DFT results

Q: What does hybrid DFT (HSE06) give for a carbon vacancy close to the interface between a SiO$_2$ overlayer and 4H-SiC(1$\bar{1}$00) (0.2 Å into the 4H-SiC from interface 1, at a site bonded to 1 O + 3 Si) (remark: one site in one model; one charge is only metastable; the defect moves or rebonds away from this site; its rebonding leaves an atom further out short of a bond; not converged with the cell's size; this method missed its lab check)?
A: The defect level (0/-2) above E$_V$ of 4H-SiC is 3.78 eV, the E$_{CBM}$ − ε(0/-2) in 4H-SiC is -0.65 eV, the defect level (0/-2) above E$_V$ of a-SiO$_2$ is 5.93 eV, the E$_{CBM}$(a-SiO$_2$) − ε(0/-2) is 1.54 eV, the defect level (-1/-2) above E$_V$ of 4H-SiC is 3.76 eV and the E$_{CBM}$ − ε(-1/-2) in 4H-SiC is -0.62 eV.

Q: What does DFT (r2SCAN) give for one impact of a neutral 25 eV Ar atom on bare Si(100), with buckled dimers (p(2×2)) (incident along the normal, on a line that passes 1.31 Å from Si 0.7 Å below the top and 0.90 Å from Si 1.4 Å below the top, slab at 0 K) (remark: not checked against measurements; one trajectory, not a mean)?
A: The E(relaxed slab) + E(departed species at rest) − E(initial slab) − E(free projectile) is 1.83 eV.

Q: What does r²SCAN+rVV10 give for a (001)-oriented ferroelectric PbTiO$_3$ film (P4mm) sandwiched between short-circuited ruthenium-terminated RuAl(001) electrodes (16 cation planes thick, ending in TiO2 below and PbO above, CsCl-type RuAl strained to fit the film, abrupt single-domain model, polarized away from the top interface, at the interface that the polarization points away from) (remark: not checked against measurements; the electrode is strained by up to 8.0%)?
A: The interfacial O–Ru contact density (O in the film, Ru in the electrode) is 6.6 per nm², the minimum O(film)–Ru(electrode) interatomic distance d$_{min}$ is 1.87 Å, the average O–Ru contact length (O in the film, Ru in the electrode) is 1.87 Å, the interfacial Pb–Ru contact density (Pb in the film, Ru in the electrode) is 6.6 per nm², the minimum Pb(film)–Ru(electrode) interatomic distance d$_{min}$ is 2.74 Å and the average Pb–Ru contact length (Pb in the film, Ru in the electrode) is 2.74 Å.

Task: estimate the hybrid DFT (HSE06) result for a C–Sn defect pair (C$_{\mathrm{O}}$–Sn$_{\mathrm{Hf}}$) in baddeleyite-type HfO$_2$ (on the O site with 3 Hf neighbours at a mean 2.08 Å, net spin 1 μB at charge +3 and 0 μB at charge +2) (remark: it has rearranged away from the named sites; one charge is never the lowest (negative U)).
Answer: generalized coordinate change ΔQ, charge states +3/+2 2.52 amu^½ Å and max. atomic displacement, +3/+2 0.27 Å

Q: What does DFT (r2SCAN) give for As-core undissociated 60° dislocation with Mn on the Ga site, in cubic AsGa in No. 216 (Burgers vector 1/2⟨110⟩, line along ⟨110⟩, glide plane (111), core structure: glide set, with a 5/7 ring and a single period, one defect per 16.0 Å of line) (remark: not checked against measurements; includes the potential of a charged line, which depends on the cell)?
A: The ε(0/-1) − E$_{VBM}$,bulk at the core is 0.32 eV.

Task: estimate the BEEF-vdW on rev-vdW-DF2 geometries result for an ordered monolayer of the amine C10H6F17N (R-NH2 → RNH2*, R = 1H,1H,2H,2H-perfluorodecyl) on clean (110) facet of RuAl (2.28 molecules per nm², 2 per cell) (remark: not checked against measurements; r2SCAN+rVV10's magnetism here may be an artefact).
Answer: grafting energy per molecule from the vapour onto the ungrafted surface (favourable when negative) -1.60 eV and work function Φ of the uncoated substrate 4.92 eV

Q: What does DD-PBE0 on r²SCAN geometries give for an excess Au atom dissolved in methylated organosilicate (SiCOH), one –CH3 per Si (charge +1, Fermi level at mid-gap, mean over cells' lowest sites) (remark: not checked against measurements; the glass is a bond-switching model; this method may prefer other sites)?
A: The solution energy relative to a free Au atom is 0.26 eV.

Task: estimate the r²SCAN with semicore states result for an O atom (bonded to 4 Zn at 1.94 to 2.09 Å) in amorphous Ga-Zn oxide (Ga:Zn = 1:5) (defect-free, quenched sample 6) (remark: such values missed their lab check; a learned potential made the glass).
Answer: ¹⁷O quadrupole coupling constant (C_Q) 1.81 MHz

Task: estimate the r²SCAN ΔSCF on r²SCAN+rVV10 geometries result for a Cl atom (bonded to Si; accepting 2 H bonds from O; Cl-Si 2.25 Å) of intact adsorbed SiH2Cl2 on MgO with a hydroxylated (111) face carrying bridging OH at an areal density of 13.1 nm⁻² (coverage 1.09 per nm²) (remark: its lab check passed, but had no case like this; at best metastable, as a reacted form is lower; a bond of the surface opens).
Answer: Cl 2p3/2 BE (vs. E$_{vac}$ of the adsorbate-free surface, one-point calibration to experiment) 201.56 eV

Task: estimate the RPBE on rescaled r²SCAN geometries result for the Ge–O complex, with Ge substituting for Si and O sitting off-center in the Ni vacancy, in orthorhombic NiSi in No. 62 (MnP type structure, 96-site supercell, 2.86 Å apart, on lattice sites 2.39 Å apart, sharing no host neighbours, O beside 3 Si) (remark: not checked against measurements; may include binding to the vacancy beside O).
Answer: binding energy E$_b$ (positive values indicate an attractive interaction) 0.181 eV

Task: estimate the r²SCAN+rVV10 result for a surface O atom (bonded to 3 Y, and to Mo of the adsorbate; 0.1 Å above the adsorbate-free surface's top heavy atom) beside intact adsorbed MoO2Cl2 on clean bixbyite Y$_2$O$_3$(111) surface (coverage 0.52 per nm²) (remark: partly dissociated, with a bond stretched by over 18%; at best metastable, as a reacted form is lower).
Answer: minimum O–Y bond length 2.51 Å, longest O–Y bond 2.55 Å and O(surface)-Mo(adsorbate) bond distance 1.84 Å

Task: estimate the transition-state theory on rev-vdW-DF2//r²SCAN+rVV10 result for the reaction O-H* + TiCl4 → O-TiCl3* + HCl (first ligand exchange) on Ge(100)-(2×1), with one OH and one H on each dimer, and every OH on the same side of the row (1.28 nm² cell) (remark: r2SCAN+rVV10 missed its lab check on barriers).
Answer: log10(rate/s⁻¹) per free site from the gas at 1 Torr, 300 °C 4.1, log10(rate/s⁻¹) per free site from the gas at 1 Torr, 400 °C 3.6, common logarithm of the rate constant in s⁻¹ for the adsorbed reactant to cross the barrier at 100 °C 4.9, common logarithm of the rate constant in s⁻¹ for the adsorbed reactant to cross the barrier at 200 °C 6.5, common logarithm of the rate constant in s⁻¹ for the adsorbed reactant to cross the barrier at 300 °C 7.6 and common logarithm of the rate constant in s⁻¹ for the adsorbed reactant to cross the barrier at 400 °C 8.3

Task: estimate the optB88-vdW//rev-vdW-DF2 result for the surface step Al(CH$_3$)$_2$Cl(ads) → Al(CH$_3$)Cl(ads) + CH$_3$(ads) on Al/Ni-terminated NiAl(110) with a preadsorbed Cl coverage of 7.5 nm⁻² (0.94 nm² cell) (remark: the same calculation in rev-vdW-DF2 missed its lab check on clean surfaces' barriers; the layer rearranges into a higher form than its reference, and a lower one may exist; an adsorbed state may be short-lived; only an estimate, as no saddle converged).
Answer: forward barrier E$_a$,fwd, referenced to the adsorbed reactant 0.74 eV

Q: What does optB88-vdW//rev-vdW-DF2 give for the reaction Al(C$_2$H$_5$)$_3$* → Al(C$_2$H$_5$)$_2$* + C$_2$H$_5$* on Al-terminated θ-CuAl$_2$(001) precovered with 2.2 hfac per nm² (1.83 nm² cell, hfac: hexafluoroacetylacetonate) (remark: the same calculation in rev-vdW-DF2 missed its lab check on clean surfaces' barriers; the barrier may be too high, as the path starts above the reactants' lowest state; the surface itself rearranges; counts from the reactant's rearranged layer; the top may be too high, as its layer is in a higher form than the reactant's; the search may have missed a lower arrangement of the layer; only an estimate, as no saddle converged; it binds differently on the clean surface; the clean surface's cell may differ in width)?
A: The transition-state destabilisation relative to the clean surface, both energies referenced to the gas (positive = less stable) is 0.50 eV.

Q: What does harmonic transition-state theory on RPBE//rev-vdW-DF2 give for the reaction MoO(PhEt)* → MoO* + PhEt* on Mo(110) (PhEt: ethylbenzene) (remark: an adsorbate's ring lies on the surface, and has nearly left its metal; the saddle has no imaginary mode on a rigid slab)?
A: The log10 k$_{fwd}$ (s⁻¹) at 200 °C is 5.4, the log10 k$_{fwd}$ (s⁻¹) at 300 °C is 6.7 and the log10 k$_{fwd}$ (s⁻¹) at 400 °C is 7.6.

Task: estimate the rev-vdW-DF2 result for the transition state for diffusion of F into the Si/Ti-terminated C54-TiSi2(131) surface (axes a < b < c, the most weakly bound atom of an adsorbed layer of 5.4 F atoms/nm² (4 per cell), with the others left on the surface, between its most stable site up to 2.15 Å deep and that 2.15 to 4.3 Å deep) (remark: the saddle leads to a state with a displaced host atom).
Answer: vibrational wavenumber of F in the frozen host (lower of two modes normal to the path) 338 1/cm and ν$_⊥$(F) (higher of two modes perpendicular to the path, fixed host) 399 1/cm

Task: estimate the r²SCAN + T-matrix and Boltzmann transport result for substitutional Ni on the Ga site (Ni$_{\mathrm{Ga}}$) in corundum-type Ga$_2$O$_3$ (charge -1, 2 unpaired electrons, no free-carrier scattering, 1e20 defects/cm³, averaged over directions) (remark: this method missed its lab check on dopants that give free carriers; the defect's scattering is probably a little low; leaves out scattering by the defect's spin or reorientation).
Answer: reduction in lattice thermal conductivity at 300 K 1.6 % and added lattice thermal resistivity Δ(1/κ$_L$) at 300 K 1.0 m K/kW

Q: What does rev-vdW-DF2 give for HCOOH* → COOH* + H* on Ru(0001) precovered with 0.6 cymene nm⁻² (1.59 nm² cell, cymene: p-cymene) (remark: not checked against measurements)?
A: The surface reaction energy ΔE, each adsorbate in its own cell is -0.86 eV.

Q: What does LAK on r²SCAN geometries give for an O atom (bonded to 2 Ga and 1 Zn; 2.89 Å from the defect) at interstitial H (charge -1; as a hydroxyl; nearest metals Ga at 2.5 Å, In at 2.7 Å, In at 2.9 Å, In at 2.9 Å and In at 3.0 Å) in amorphous phase of In-Ga-Zn-O with 3:2:1 cation stoichiometry (remark: such values missed their lab check; a learned potential made the glass; it may ionize in a larger cell; metals trap two of the electrons, and in HSE06 such forms are almost never as stable as charge +1; includes a lasting rearrangement of the glass)?
A: The ¹⁷O quadrupole coupling constant (C_Q) is 5.29 MHz.

Task: estimate the RPBE on r²SCAN geometries result for substitutional Ni on the Mo site (Ni$_{\mathrm{Mo}}$) in hexagonal MoP in No. 187 (rich limits set by the pure elements or spontaneous vacancies, ignoring other compounds) (remark: not checked against measurements).
Answer: solution energy of Ni under Mo-rich conditions, relative to bulk Ni 1.47 eV and solution energy of Ni under P-rich conditions, relative to bulk Ni 0.22 eV

Task: estimate the r²SCAN+rVV10 result for an antiparallel bilayer of H-WTe2 on HfS2 with its upper layer shifted 1/6 of the cell's long diagonal from AbC CbC stacking (sites lettered from the bottom, anions in capitals, strained to a common lattice, AbC AcA is at 1/3) (remark: not checked against measurements; rough, as the gap is nearly or fully closed).
Answer: energy relative to AbC AcA stacking 50.62 meV per unit cell, vertical separation between the closest atomic planes of neighboring layers 3.613 Å and potential step (top vacuum minus bottom vacuum) 288.8 mV

Q: What does DFT (r2SCAN) give for tungsten at the Σ3 (111) coherent twin boundary with a [1$\bar{1}$0] tilt axis in fcc rhodium (substituting for Rh, 5.33 solute atoms per nm²)?
A: The min. W-Rh interatomic distance, d$_{min}$ is 2.66 Å, the Bader-analysis charge state of the tungsten solute (negative = electrons gained) is 1.15 e and the solute-induced expansion normal to the boundary (relative to the clean boundary) is 0.03 Å.

Task: estimate the DD-r²SCAN result for a Mg–H defect pair (Mg$_{\mathrm{Al}}$–H$_{\mathrm{i}}$) in alpha-Al$_2$O$_3$ in No. 167 (net spin 0 μB at charge 0 and 1 μB at charge -1, in a metastable form at charge 0) (remark: one charge is never the lowest (negative U); such values missed their lab check).
Answer: energy released on relaxing charge state 0 from the equilibrium geometry of charge state -1 to its own 4.57 eV

Q: What does DD-PBE0 on r²SCAN+rVV10 geometries give for rock-salt MgO with 8 Cd for Mg in 16 formula units (one quasi-random cell, stress-free, space group P1) (remark: not checked against measurements)?
A: The calculated band-gap energy is 2.4 eV.